DFT results

amorphous gallium zinc oxide with an atomic Ga:Zn ratio of 2:1, Ga atom (neighbours O at 1.83, 1.88 and 1.90 Å; H at 1.56 Å; nearest metal Ga at 3.00 Å; 1.56 Å from the defect) at interstitial H (charge -1; as H on metal; nearest metals Ga at 1.6 Å, Ga at 2.7 Å, Zn at 3.0 Å, Zn at 3.0 Å and Ga at 3.1 Å) | HSE06 ΔSCF on r2SCAN geometries (remark: not checked against measurements; a learned potential made the glass; usually not the lowest form at this charge; without the cell's charged background, about 0.2 eV higher per unit of positive charge) | Ga 2p core-level binding energy shift relative to the Ga average in the defect-free film: -0.51 eV
gaseous Co((CH3)3CNH)(CO)3 | ωB97M-V//ωB97X-D3(BJ) (remark: a ground state's spin is unsure) | GS spin multiplicity: 3
Mg_2 cluster on TiN(111) with F at 100% of the next-layer N sites, energetically preferred 3D or upright adsorption geometry | r2SCAN+rVV10 (remark: an idealized termination) | shortest intracluster Mg–Mg distance: 2.98 angstrom | shortest adsorbate–F(surface) distance: 2.05 angstrom | Hirshfeld net spin population N↑ − N↓ of the cluster: 0.9 μ_B | adhesion energy from a single-point free-cluster reference at the supported geometry (positive if bound): 0.88 eV
Ni₂Al₃ (P-3m1), vacancy-mediated migration of Au, Al sublattice, paired with V_Al, rich limits at the elemental references or the onset of spontaneous vacancy formation, other compounds not considered | optB86b-vdW on r2SCAN geometries (remark: the same calculation in r2SCAN missed its lab check; diffusion in real samples may be far faster) | activation energy of diffusion with equilibrium vacancies, Ni-rich: 2.70 eV | activation energy of diffusion with equilibrium vacancies, Al-rich: 3.73 eV
bare θ-TaN(0001), ending in Ta, Mo atom (in Cl2Mo; bonded to 2 Cl, and to 3 Ta of the surface) of reacted MoCl5 (split into Cl2Mo (on Ta) and 3 × Cl (on Ta)), θ = 1.12 nm⁻² | r2SCAN on r2SCAN+rVV10 geometries (remark: the surface is metastable, as it has a lower form; other products may be lower) | Bader atomic charge q(Mo) in the electronic ground state: 0.33 e | Q_Bader of Mo (final state, incl. core-hole charge): -0.01 e | change in adsorbate Bader electron population from the ground state to the core-hole state (overestimates electron transfer): 1.24
polar orthorhombic hafnium dioxide (Pca2₁), vacancy-Y pair (V_O–Y_Hf), charge +2, spin 1/2, on the O site with 3 Hf at a mean 2.10 Å, about C1 symmetry, nucleus: O with 3 Hf at 2.05 to 2.33 Å and 1 O at 2.30 Å, 2.3 Å from the atom with the most spin | DD-PBE0 on HSE06 geometries (remark: the electron may be partly the host's own) | isotropic ¹⁷O hyperfine constant A_iso: -42.8 MHz | ¹⁷O dipolar hyperfine coupling T (A∥ = a_iso + 2T): -59.5 MHz | electric quadrupole interaction constant eQV_zz/h of O-17: -5.89 MHz | spin density integrated over the atom's Voronoi cell: 0.366 electrons
short-circuited TiN(111)/wz-Al₀.₆₇Sc₀.₃₃N(0001)/TiN(111) heterostructure with each electrode terminated by its Ti plane, 8 cation planes thick, ordered alloy with zigzag chains of the rarer cation, rock-salt TiN strained to fit the film, abrupt single-domain model, polarized from bottom to top, with one added N atom in the layer of cation plane 6 from the bottom, one per 55 Å², neutral cell | PBEsol with a finer k-mesh on r2SCAN+rVV10 geometries (remark: not checked against measurements; the electrode is strained by up to 5.6%) | nitrogen insertion energy referenced to N₂ at 0 K, uncorrected: 2.33 eV
Si₃N₄/GaN (polar faces), Si dangling bond (backed by three N) (charge +1; 4.9 Å into the amorphous Si3N4 from the interface at the N face (000-1) of GaN; nearest its centre are Si at 0.0 Å, N at 1.6 Å and N at 1.6 Å) in a stack | PBEsol on HSE06 geometries (remark: atoms' shifts narrowly missed their lab check; one small model of the interface) | defect-induced initial-state Si 2p CLS of a single atom at 0.0 Å from the centre of the defect: 1.68 eV | initial-state ΔBE(N 1s) due to the defect (single atom, lower ΔBE of 2 site types 1.6 Å from defect center): 1.08 eV | defect-induced initial-state N 1s binding-energy shift for one atom 1.6 Å from the defect center (higher-valued of 2 site types at that distance): 1.20 eV | defect-induced initial-state N 1s CLS of a single atom at 1.7 Å from the centre of the defect: 1.16 eV | defect-induced initial-state Si 2p CLS of a single atom at 2.5 Å from the centre of the defect: 0.80 eV | defect-induced initial-state Si 2p CLS of a single atom at 2.7 Å from the centre of the defect: 0.53 eV